Computed values

[HSE06 on r²SCAN geometries] amorphous In-Ga-Zn oxide (In:Ga:Zn = 1:2:1), O atom (bonded to 1 In, 1 Ga and 2 Zn; to 1 In, 1 Ga and 1 Zn without the defect; 3.02 Å from the defect) at an O vacancy with one H 3.9 Å away (charge -1; as H on metal; the missing O was bonded to 1 In and 2 Ga; the metals nearest to the vacant site are In at 1.4 Å, Ga at 1.7 Å, Zn at 2.2 Å, Ga at 2.8 Å and Zn at 3.6 Å) (remark: such values missed their lab check; a learned potential made the glass; metals trap two of the electrons, and in HSE06 such forms are almost never as stable as charge +1): ¹⁷O quadrupolar coupling constant C_Q = 2.35 MHz